formula  space group  system  theory  remark  result
kieserite-type H₂NiSeO₅  -  neutral O vacancy defect (next to 2 H), supercell of 36 atoms  MS-B86bl  -  calculated maximum gap around the Fermi energy 1.868 eV; calculated HOMO-LUMO energy gap ΔEHL 1.868 eV
tetragonal WPd₈  I4/mmm  -  PET-OMat-S (machine-learned potential)  -  E_f -0.1 eV atom⁻¹
(10-10) hexagonal YPtNi surface  P-62m  11.7 Å thick layer  r²SCAN  -  E_vac − EF 3.3 eV
orthorhombic PbZrO₃  Pbam  P substitutional on O (site 5 of 5), 1 of 24 replaced  r²SCAN  -  energy of substitution 6.0 eV
La2Au6Al  P-3m1  (11-20) surface, 6.3 Å film  WC  -  density of states within about 0.2 eV of the Fermi energy 0.490 states/eV per atom
monoclinic Sr₂Cu₂HfSe₅  C2/m  -  HISS+SOC  -  calculated Eg (direct) 1.314 eV
Cu₂TiTe₃  -  I substitutional on Te (next to 3 Cu and 2 Ti) in a sheet, I doping level: 8.33%  HSE  -  density of states within about 0.4 eV of the Fermi energy 0.306 states/eV per atom
Si7C4Ge3  P1  B substituting for C (site 1 of 4), 1 in 8  GFN1-xTB (tight binding)  -  density of states within about 0.4 eV of the Fermi energy 0.110 states/eV per atom
orthorhombic ScIrGa₂  Cmcm  -  rMS-RPBEl  doubtful: it includes the strain energy of another functional's geometry  E_f -0.8 eV atom⁻¹
Sr2ScO3Cl  P4/nmm  (100) surface, 4.1 Å film  GGA-PBEsol  -  surface energy 0.7 J/m2
rhombohedral In₈BiAs₉  R3m  dopants on mutually distant sites  DFT-LDA  -  maximum site-projected spin moment 0.000 Bohr magnetons
Ga3Al3SbP2As3  Cm  -  PET-OMAD-S (machine-learned potential)  -  bulk modulus B0 67 GPa